Ni2CoWMoSi4 (space group Cm, #8); PET-OMat-S (machine-learned potential); polycrystalline shear modulus in the Voigt-Reuss-Hill approximation: 52.43 GPa; Hill Young's modulus EH: 143.0 GPa; largest normal-mode wavenumber at the simulation cell's Brillouin-zone center: 363.0 1/cm; ΔH_mix relative to W2CoNi2Si4 (Imm2) and Mo2CoNi2Si4 (Imm2): 0.841 meV per atom; Poisson's ratio from the Hill-averaged bulk and shear moduli: 0.364; polycrystalline longitudinal sound velocity: 5.757 km/s
Zn2Ag10Ba (space group P-1, #2), neutral Ag monovacancy (site 5 of 6), 26-atom supercell; HSE06 hybrid DFT; average DOS within approximately ±0.4 eV of the Fermi level: 0.292 states/eV per atom
Cu3Ir2 (10-11) (space group R-3m, #166), t_film = 6.9 Å; DFT (PBEsol); average DOS within approximately ±0.2 eV of the Fermi level: 0.728 states/eV per atom
Al4RhRu3 (110) (space group P4/mmm, #123), t_film = 8.4 Å; r2SCAN meta-GGA; average DOS within approximately ±0.2 eV of the Fermi level: 0.727 states/eV per atom
MgLiKO2 (space group C2/m, #12); MACE-MPA-0+D3(BJ) (machine-learned potential); bulk modulus: 56 GPa
Ag3Pd5 (space group Fmmm, #69); DFT-LDA; average DOS within approximately ±0.4 eV of the Fermi level: 0.911 states/eV per atom
Pt3Ti2 (001) (space group Cmcm, #63), t_film = 6.9 Å; r2SCAN+SOC (remark: doubtful: it includes the strain energy of another functional's geometry); surface energy σ: 1.7 J/m²
Ni4TiZrHfP4 (space group Pm, #6); r2SCAN meta-GGA; density: 7.280 g/cm^3; mean distance to the closest neighbouring atom: 2.353 Å; cell parameter a: 6.109 Å; cell parameter along the b axis: 3.635 Å; c-axis lattice parameter: 6.947 Å; conventional unit-cell parameter β: 90.57 deg
Pb2TiNbO6 (space group P4/mmm), Bi substituting for Pb, 1 in 8; DFT (PBEsol); substitution energy E_sub: 1.6 eV
β-PbO (space group Pbcm), Na substituting for Pb, 1 in 16; rVV10 (remark: doubtful: the moment doesn't fit the electron count, so bands are partly filled on this k-mesh); total magnetic moment per cell: 0.690 μB; maximum atom-resolved spin moment: 0.085 μB
Pd3Pt2Fe4 (100) (space group C2/m, #12), t_film = 4.0 Å; r2SCAN meta-GGA; average DOS within approximately ±0.2 eV of the Fermi level: 0.667 states/eV per atom; spin polarization ratio near the Fermi energy: -51.61 %; maximum atom-resolved spin moment: 3.435 μB
RhV2C (11-20) (space group R3m, #160), t_film = 7.1 Å; DFT (PBEsol); E_vac − EF: 4.1 eV
Pt2Zr2HfSe10 (space group C2/m, #12); rev-vdW-DF2; ΔHf: -0.9 eV/atom
Ga2Se2Te (space group Cc); DD-RSH-CAM; calculated largest energy gap near the Fermi level: 2.321 eV; calculated energy of the lowest unoccupied state relative to the highest occupied state: 2.321 eV
Ir4La2AsP3 (space group P-4m2, #115), Ge dopant on an As site, site fraction 1/4; vdW-DF3-opt1; average DOS within approximately ±0.4 eV of the Fermi level: 0.494 states/eV per atom
NiMnYGe2 (space group I-4m2, #119); DFT (PBEsol); ΔHf: -0.6 eV/atom
Hf3Pt2NiAl3 (space group P-62m), (10-10) surface, 6.1 Å film; r2SCAN meta-GGA; mean distance to the closest neighbouring atom: 2.577 Å; distance between the top and bottom atomic planes of the slab: 4.552 Å; shortest interatomic distance d_min: 2.414 Å
NbTi2Mg (space group P4/mmm, #123), Hf dopant on a Ti site, site fraction 1/16; r2SCAN meta-GGA; substitution energy E_sub: 0.1 eV
SnNa2Br4 (space group Cmmm, #65), In dopant on a Sn site, site fraction 1/4; r2SCAN meta-GGA; total magnetic moment per cell: 1 μB; maximum atom-resolved spin moment: 0.400 μB
Zn3Ag9La (space group P-1, #2), Cd dopant on an Ag site (10-fold site), site fraction 1/18; PET-MAD-S 1.6 (machine-learned potential); substitution energy E_sub: -0.1 eV
lead zirconium oxide (space group Imma, #74), neutral Pb antisite on the Zr site, 30-atom supercell; HSE06 hybrid DFT; calculated largest energy gap near the Fermi level: 3.144 eV; calculated energy of the lowest unoccupied state relative to the highest occupied state: 3.144 eV
AgLa2P2O (space group C2/m, #12); DFT (PBEsol); lowest Γ-point phonon frequency excluding acoustic modes (imaginary reported as negative): 51.62 1/cm
Ca4SbTe2Br (space group Cccm, #66); r2SCAN meta-GGA; photon energy at which the absorption coefficient reaches 10 μm⁻¹: 2.397 eV; reflectance at 589 nm: 24.84 %; real part of the complex refractive index at 589 nm: 2.974; k (589 nm): 0.190; real part of the complex refractive index at 193 nm: 1.730; k (193 nm): 1.837
WTaTi (11-20) (space group P3m1, #156), t_film = 11.3 Å; HSE12s (remark: doubtful: it includes the strain energy of another functional's geometry); surface energy σ: 2.8 J/m²
In3PtBa (space group P4/nmm, #129), neutral Pt monovacancy, 30-atom supercell, referenced to the pure elements; HSE06 hybrid DFT (remark: doubtful: it includes the strain energy of another functional's geometry); formation enthalpy: 1.9 eV
In4NPAs2 (space group Pm, #6), O dopant on a P site, site fraction 1/4; r2SCAN meta-GGA; substitution energy E_sub: -1.7 eV
scandium orthotantalate (space group P2_1, #4), N dopant on an O site (site 4 of 4), N doping level: 6.25%; r2SCAN meta-GGA (remark: doubtful: the result may have an error that comes from the set-up or the analysis); avg. dopant–NN distance (4 neighbors): 2.205 Å
Sn7Ge4Si (space group P3m1, #156), neutral Ge monovacancy (site 3 of 4), 36-atom supercell; r2SCAN meta-GGA; average nearest-neighbor outward relaxation at the defect site: -0.377 Å; largest atomic shift in the host crystal: 0.625 Å
W3TaS4Se4 (space group Pm, #6), Nb dopant on a W site (site 3 of 3), site fraction 1/6; rVV10; substitution energy E_sub: -0.9 eV
TaMo2TiSi4 (space group Pmm2, #25), vanadium dopant on a Mo site (next to 2 Mo, 6 Si and 4 Ta), site fraction 1/8; r2SCAN meta-GGA; average DOS within approximately ±0.4 eV of the Fermi level: 0.445 states/eV per atom
Rh3WMg2 (space group P4/mmm, #123), Au dopant on a Rh site (next to 8 Mg and 4 Rh), site fraction 1/12; rev-vdW-DF2; average DOS within approximately ±0.4 eV of the Fermi level: 0.601 states/eV per atom
Ag10LaSr (space group Pmmm, #47), neutral Ag monovacancy (site 2 of 5), 24-atom supercell, referenced to the pure elements; HSE06 hybrid DFT (remark: doubtful: it includes the strain energy of another functional's geometry); formation enthalpy: 0.7 eV